According to PBEsol ΔSCF on r2SCAN+rVV10 geometries, an O atom (in a molecule with no bond to the surface; bonded to S; accepting an H bond from O; one of 2 alike) of intact adsorbed MeSO3H on Si(100)-(2×1), with one OH and one H on each dimer, and every OH on the same side of the row (coverage 0.85 per nm²) (remark: its lab check passed, but had no case like this; the surface is metastable, as it has a lower form; at best metastable, as a reacted form is lower) has an E_B(O 1s) (adsorbate-free surface E_vac = 0, calibrated to one experimental line) of 537.21 eV.

According to PBEsol ΔSCF on r2SCAN+rVV10 geometries, a surface O atom (bonded to 3 In, and to Ta of the adsorbate; 0.5 Å below the adsorbate-free surface's top heavy atom) beside reacted TaCl5 (split into Cl4Ta (on In and O) and Cl (on In)) on bare bixbyite In2O3(111) (coverage 0.56 per nm²) (remark: its lab check passed, but had no case like this; other products may be lower) has an E_B(O 1s) (adsorbate-free surface E_vac = 0, calibrated to one experimental line) of 535.89 eV and an O 1s relative binding energy (substrate line set to zero) of 0.78 eV.

According to HSE06 ΔSCF on r2SCAN+rVV10 geometries, a surface O atom (bonded to H and Si, and to Mn of the adsorbate; level with the adsorbate-free surface's top heavy atom) beside the adsorbed product of the step O-Mn(EtCp)* + H2S → O-Mn(SH)* + EtCpH (earlier: Mn(EtCp)2 binds at O-H and loses EtCp as EtCpH) on α-cristobalite SiO2(101) with 4.9 single silanols per nm² (coverage 0.61 per nm²) (remark: its lab check passed, but had no case like this; the product may have lower forms) has an E_B(O 1s) (adsorbate-free surface E_vac = 0, calibrated to one experimental line) of 539.12 eV and an O 1s relative binding energy (substrate line set to zero) of 1.17 eV.

According to PBEsol ΔSCF on r2SCAN+rVV10 geometries, an O atom (bonded to C; 2.7 Å above the adsorbate-free surface's top heavy atom; one of 2 alike) of intact adsorbed W(CO)6 on bare monoclinic HfO2(-111) (coverage 0.76 per nm²) (remark: its lab check passed, but had no case like this) has an E_B(O 1s) (adsorbate-free surface E_vac = 0, calibrated to one experimental line) of 538.29 eV and an O 1s relative binding energy (substrate line set to zero) of 2.63 eV.

According to PBEsol ΔSCF on r2SCAN+rVV10 geometries, a surface O atom (bonded to 2 W, and to Mo of the adsorbate; 0.4 Å above the adsorbate-free surface's top heavy atom) beside reacted MoF6 (split into F5Mo (on O and W) and F (on W)) on W(110), with half a layer of O in threefold hollows (2×1) (coverage 0.88 per nm²) (remark: its lab check passed, but had no case like this; other products may be lower) has an O 1s core-level binding energy relative to E_F (calibrated against one experimental peak) of 531.22 eV.

According to HSE06 ΔSCF on r2SCAN+rVV10 geometries, a surface O atom (bonded to H and Zn; accepting an H bond from O; 0.6 Å above the adsorbate-free surface's top heavy atom) beside the adsorbed product of the step O-SnMe3* + H2O → O-SnMe2(OH)* + CH4 (earlier: SnMe4 binds at O-H and loses Me as CH4) on hydroxylated w-ZnO(0001) with a bridging OH coverage of 5.6 nm⁻² (coverage 0.92 × 10¹⁴ cm⁻²) (remark: its lab check passed, but had no case like this; the slab has an unscreened polarization field; the slab's own field lowers the top's lines by roughly 0.2 eV against the substrate's; the product may have lower forms) has an E_B(O 1s) (adsorbate-free surface E_vac = 0, calibrated to one experimental line) of 534.07 eV and an O 1s relative binding energy (substrate line set to zero) of 0.95 eV.

According to r2SCAN ΔSCF on r2SCAN+rVV10 geometries, a surface O atom (bonded to 2 Zr, and to B of the adsorbate; level with the adsorbate-free surface's top heavy atom) beside intact adsorbed BF3 on bare monoclinic ZrO2(-111) (coverage 0.75 per nm²) (remark: its lab check passed, but had no case like this) has an E_B(O 1s) (adsorbate-free surface E_vac = 0, calibrated to one experimental line) of 535.85 eV, an O 1s relative binding energy (substrate line set to zero) of 0.70 eV, an O 1s initial-state shift vs. the substrate line of -0.31 eV and a ΔBE_final(O 1s) vs. substrate peak of 1.01 eV.

According to r2SCAN ΔSCF on r2SCAN+rVV10 geometries, an O atom (in a molecule with no bond to the surface; bonded to H and C; donating an H bond to O) of intact adsorbed 2,2,6,6-tetramethyl-3,5-heptanedione (enol) on (0001) face of beta-Si₃N₄ bearing 6.0 NH₂ and 6.0 NH species per square nanometre (coverage 0.67 × 10¹⁴ cm⁻²) (remark: its lab check passed, but had no case like this) has an E_B(O 1s) (adsorbate-free surface E_vac = 0, calibrated to one experimental line) of 537.64 eV.